Computed values

With LAK on r2SCAN geometries, we obtain for heavily doped InAs (F-43m) with 3.12% substitution of As by Si ([Si] = 5.6×10²⁰ cm⁻³) (periodic array of neutral dopants, at the undoped r2SCAN+rVV10 lattice, no spin-orbit coupling) (remark: not checked against measurements) a Fermi level below the valence band edge (undoped host with as many holes in rigid bands) of 0.176 eV and a density of states at the Fermi level (undoped host with as many holes in rigid bands) of 4.9e+21 per eV per cm³.
With optB88-vdW//rev-vdW-DF2, we obtain for the (110) face of cobalt monosilicide (CoSi) in No. 198 (outer planes as cut: Co/CoSi/Si/Si at depths of 0.0/0.7/1.2/1.6 Å) (remark: not checked against measurements) a surface energy of 2.5 J/m².
With LAK on r2SCAN geometries, we obtain for an O atom (neighbours Ga at 1.88 Å (which has 4 O), Zn at 2.06 Å (4 O), In at 2.11 Å (5 O); 2.51 Å from the defect) at an O vacancy holding two H (charge +1; as two H on metals; the missing O was bonded to 1 Ga and 2 Zn; nearest metals Ga at 1.9 Å, Zn at 2.0 Å, Zn at 2.2 Å, Zn at 3.2 Å and Ga at 3.3 Å) in non-crystalline In–Ga–Zn oxide with [In]:[Ga]:[Zn] = 1:1:2 (remark: a learned potential made the glass; the structure isn't a minimum in HSE06; this form is never the stable one in HSE06) a net s spin on the atom (in its PAW sphere) of 0.002 electrons and a net p spin on the atom (in its PAW sphere) of 0.074 electrons.
Calculations on the reaction O-H* + Ru(tmm)(CO)3 → O-Ru(CO)3(tmm·H)* (Ru(tmm)(CO)3 = tricarbonyl(trimethylenemethane)ruthenium) at a full inhibitor layer of aniline (bound by aniline + OH* → C6H6N* + H2O; 4.5 per nm²) on amorphous Al2O3 with 7.2 OH per 100 Å² of surface (1.11 nm² cell, gas at 10 Pa) with transition-state theory on rev-vdW-DF2//r2SCAN+rVV10 (remark: not checked against measurements; from a constrained structure, not a true saddle; one patch of a glass that a learned potential made; the final products' energy is unknown; the slab has a lower form; with estimated vibrations) yield a log10 of the net rate per site in s⁻¹, ignoring competing reactions (150 °C) of -99.6, a log10 of the net rate per site in s⁻¹, ignoring competing reactions (250 °C) of -80.9 and a log10 of the net rate per site in s⁻¹, ignoring competing reactions (350 °C) of -68.2.
With PBE0-D3(BJ)//ωB97X-D3(BJ), we obtain for the gas-phase dissociative electron attachment e⁻ + InCl(AsH3) → In(AsH3)⁻ + Cl (remark: not checked against measurements) a thermochemical threshold energy at 0 K of 3.93 eV.
With rev-vdW-DF2, we obtain for isolated Cu atom on substrate-free 1H-TaS2 single layer with a through-thickness S divacancy, one S atom missing from each face at the same lateral site (where it lands) (remark: the same calculation in r2SCAN+rVV10 missed its lab check) a distance from the sheet's mid-plane of 1.78 Å.
With LDA on PBEsol geometries, we obtain for randomly placed B atoms on N sites in hafnium nitride (HfN) in No. 225 (2.9 per 100 lattice sites, or 6% of the N sites) a density of states at the Fermi level of 0.31 states/(eV atom).
With r2SCAN+rVV10 on rescaled r2SCAN geometries, we obtain for F trapped at a vacancy of Ta in TaSi2 in P6222 (F next to 2 Si, including the vacancy's formation, F taken from HF with release of H2, removed Ta referred to the pure element) (remark: not checked against measurements) a solution energy (without zero-point energy) of 4.72 eV and a solution energy (with zero-point energy from r2SCAN) of 4.66 eV.
Calculations on a free-standing (001) slab of polar orthorhombic (Pca21) Hf0.5Zr0.5O2 with 6 cation layers (polar axis c, Hf and Zr in alternate planes, with 1 HCl taken up on each face per 26 Å² cell, faces named by its polarization as cut) with PBEsol on r2SCAN+rVV10 geometries (remark: not checked against measurements; the film left that phase as it relaxed, and what it became depends on the search; sensitive to the arrangement of H) yield a vacuum level at the polarization's positive face minus that at its negative face of 0.00 eV.
With r2SCAN+rVV10, we obtain for a Cl atom (in ClSi; bonded to Si, and to Hf of the surface) of reacted SiCl2 (split into ClSi (on Hf and O) and Cl (on Hf)) on hydroxylated monoclinic HfO2 (-111) facet with 2.3 terminal OH and 2.3 μ-OH groups per nm² (coverage 0.76 per nm²) (remark: other products may be lower) a bond length Cl-Si of 2.18 Å, a bond length Cl-Hf (to the surface) of 2.90 Å and a height above the adsorbate-free surface's top heavy atom of 1.0 Å.
Calculations on Li2CdGe in No. 225 (r2SCAN structure) with r2SCAN + Boltzmann transport with a constant mean free path (remark: this method missed its lab check; the lattice has imaginary phonons at 295 K in one or more functionals; the mean Hall coefficient's sign depends on the scattering that is assumed; the bands' parts of the mean Hall coefficient nearly cancel, so unequal scattering could change even its sign) yield an ordinary weak-field Hall coefficient at 295 K (negative if electron-like) of 1.05 ×10⁻¹⁰ m³/C.
With DFT (r2SCAN), we obtain for the stack of hcp osmium (0001) topped by bcc tungsten (110) (listed from the bottom up, matched at 15:14 surface cells, strained by up to 1%, each crystal's close-packed rows turned from the last one's by 11°) (remark: this method missed its lab check; an idealized interface) a work of adhesion (between the lower Os and the upper W) of 5.59 J/m².
With DLPNO-CCSD(T)/CBS//B3LYP-D4 plus ωB97M-V/SMD solvation, we obtain for the breaking of the silicon–silicon bond in Si(SiH3)F2-SiH3 (a molecular model of silicon) by HF together with HCl in water (3 further explicit waters, etchant at 1 mol/L, its parts already together, associative path) (remark: this method missed its lab check; the change with temperature is unreliable) a log10 of the Eyring rate per bond in s⁻¹ (80 °C, 1 mol/L of preassociated etchant) of -5.3.
Calculations on the etch step (*Si)3Si(NH2) + HCl(g) → (*Si)2SiCl(NH2) + *SiH (HCl breaking the Si-Si back bond) on Si(111), with one H on each top Si atom (1.15 nm² cell) with RPBE//r2SCAN+rVV10 (remark: r2SCAN+rVV10 missed its lab check on barriers; a lower path may exist) yield an activation barrier (from the adsorbed state) of 1.92 eV, a transition-state energy (relative to the separated reactants) of 1.83 eV and a reverse barrier of 1.15 eV.
Calculations on the Σ21(4-21) STGB (tilt axis [11-2]) in fcc-Ag with RPBE (remark: the same calculation in r2SCAN missed its lab check) yield a grain boundary energy of 0.396 J/m².
With HSE06-D3//r2SCAN+rVV10, we obtain for HfCl4 adsorbate on OCH3-modified α-cristobalite SiO2(101) (OCH3: 4.9 nm⁻²) (coverage 0.61 per nm², intact) (remark: not checked against measurements; distant slab atoms move, so it may depend on the cell's size) an adsorption energy (negative if bound) of -1.06 eV.